## TiNiSi4 in P4/mmm, no. 123, (100) plane strained biaxially by +1.6%
DFT (PBEsol) results
total EPC strength λ: 0.260
mean free path of electrons at 300 K: 10.70 nm

## W2RhNi in Pmm2, no. 25
r2SCAN meta-GGA results
total EPC strength λ: 0.376
mean free path of electrons at 300 K: 6.183 nm

## TiNiAl2 in Cmcm, no. 63
r2SCAN meta-GGA results
total EPC strength λ: 0.283
mean free path of electrons at 300 K: 6.314 nm

## Ti3Rh in Cmcm, no. 63
r2SCAN meta-GGA results
total EPC strength λ: 0.437
mean free path of electrons at 300 K: 4.108 nm

## CaLi2In in Fm-3m, no. 225
r2SCAN meta-GGA results
total EPC strength λ: 0.523
mean free path of electrons at 300 K: 5.242 nm

## Ni4AuCuSn2 in Amm2
r2SCAN meta-GGA results
total EPC strength λ: 0.304
mean free path of electrons at 300 K: 7.579 nm

## TiMoSi in Fmmm, no. 69
r2SCAN meta-GGA results
total EPC strength λ: 0.554
mean free path of electrons at 300 K: 2.710 nm

## AlB2-type titanium diboride in P6/mmm, no. 191
r2SCAN meta-GGA results
total EPC strength λ: 0.118
mean free path of electrons at 300 K: 37.11 nm

## ordered Ba0.5Sr0.25Ca0.25 in Cmmm, no. 65
r2SCAN meta-GGA results
total EPC strength λ: 0.268
mean free path of electrons at 300 K: 8.981 nm

## InCuSb in F-43m, no. 216
DFT (PBEsol) results
remark: doubtful: two programs disagree under PBEsol
total EPC strength λ: 0.487

## ScNi4Zn in F-43m, no. 216
r2SCAN meta-GGA results
total EPC strength λ: 0.196
mean free path of electrons at 300 K: 8.351 nm

## Hf2Ru6B in Fm-3m, no. 225, lattice fixed to that of Nb2Ru6B
r2SCAN meta-GGA results
total EPC strength λ: 0.860
mean free path of electrons at 300 K: 3.544 nm